RPBE ΔSCF on r2SCAN+rVV10 geometries gives an O atom (bonded to H and C; donating an H bond to O) of intact adsorbed acetic acid on Mo(110) slab with a p(2×1) array of O adatoms in threefold-coordinated hollows (½ monolayer) (surface concentration Γ = 0.89 nm⁻²) a core-level O 1s binding energy (from the Fermi level, calibrated to one measured line) of 533.36 eV.

HSE06 ΔSCF on r2SCAN+rVV10 geometries gives an O atom (in F4HMoO; bonded to H and Mo, and to Hf of the surface) of the adsorbed product of the step O-MoF5* + H2O → O-MoF4(OH)* + HF (earlier: MoF6 binds at O-H and loses F as HF) on hydroxylated m-HfO₂(1̄11) slab with 2.3 singly coordinated and 2.3 bridge-bonded OH groups per nm² of surface (surface concentration Γ = 0.76 nm⁻²) (remark: its lab check passed, but had no case like this; the product may have lower forms) a core-level O 1s binding energy (from the vacuum level of the adsorbate-free surface, calibrated to one measured line) of 537.74 eV and a core-level O 1s binding-energy shift (relative to the substrate's own line) of 2.55 eV.

HSE06 ΔSCF on r2SCAN+rVV10 geometries predicts that a surface O atom (bonded to H and Al, and to Al of the adsorbate; 0.2 Å below the adsorbate-free surface's top heavy atom) beside intact adsorbed AlHMe2 on Al₂O₃ (amorphous, 7.2 surface OH per nm²) (surface concentration Γ = 0.90 nm⁻²) (remark: its lab check passed, but had no case like this; one small patch, and a learned potential made the glass; the surface is metastable, as it has a lower form; a bond of the surface opens) has a core-level O 1s binding energy (from the vacuum level of the adsorbate-free surface, calibrated to one measured line) of 538.01 eV and a core-level O 1s binding-energy shift (relative to the substrate's own line) of 2.02 eV.

r2SCAN ΔSCF on r2SCAN+rVV10 geometries predicts that an O atom (in C3H8AlO2; bonded to H and Al) of the adsorbed product of the step O-AlMe(OiPr)* + H2O → O-Al(OH)(OiPr)* + CH4 (earlier: AlMe2(OiPr) monomer binds at O-H and loses Me as CH4) on (101)-oriented α-cristobalite SiO₂ with a single-silanol surface concentration of 4.9 × 10¹⁴ cm⁻² (surface concentration Γ = 0.61 nm⁻²) (remark: its lab check passed, but had no case like this; the product may have lower forms) has a core-level O 1s binding energy (from the vacuum level of the adsorbate-free surface, calibrated to one measured line) of 537.27 eV, a core-level O 1s binding-energy shift (relative to the substrate's own line) of -0.70 eV, an initial-state part of the O 1s shift (relative to the substrate's own line) of -1.40 eV and a final-state (screening) part of the O 1s shift (relative to the substrate's own line) of 0.70 eV.

HSE06 ΔSCF on r2SCAN+rVV10 geometries predicts that an O atom (in C5H7O; bonded to C, and to Si of the surface) of reacted acetylacetone (enol) (split into C5H7O (on Si) and OH (on Si)) on bare Si(100) slab with p(2×2) dimer buckling (surface concentration Γ = 0.85 nm⁻²) (remark: other products may be lower; less sure, as electrons probably drifted into a level that the hole pulls down) has a core-level O 1s binding energy (from the vacuum level of the adsorbate-free surface, calibrated to one measured line) of 537.86 eV.

r2SCAN ΔSCF on r2SCAN+rVV10 geometries predicts that an O atom (bonded to H and C, and to Ru of the surface; donating an H bond to O) of intact adsorbed EtOH on (2×2)-O/Ru(0001) (0.25 ML, hcp hollow) (surface concentration Γ = 0.99 nm⁻²) has a core-level O 1s binding energy (from the Fermi level, calibrated to one measured line) of 533.07 eV.

r2SCAN ΔSCF on r2SCAN+rVV10 geometries gives an O atom (bonded to Mo, and to Ga of the surface) of intact adsorbed MoO2Cl2 on clean a-InGaZnO₄ slab (surface concentration Γ = 0.86 nm⁻²) (remark: its lab check passed, but had no case like this; one small patch, and a learned potential made the glass; partly dissociated, with a bond stretched by over 18%; at best metastable, as a reacted form is lower; less sure, as electrons probably drifted into a level that the hole pulls down) a core-level O 1s binding energy (from the vacuum level of the adsorbate-free surface, calibrated to one measured line) of 537.18 eV, a core-level O 1s binding-energy shift (relative to the substrate's own line) of 1.15 eV and a final-state (screening) part of the O 1s shift (relative to the substrate's own line) of -0.27 eV.